DFT results

## RbCsMgBr2Cl2 (space group I4mm)
HSE06 results
remark: doubtful: it includes the strain energy of another functional's geometry
enthalpy of mixing ΔH_mix from the I4mm end members RbCsMgCl4 and RbCsMgBr4: -16.30 meV atom⁻¹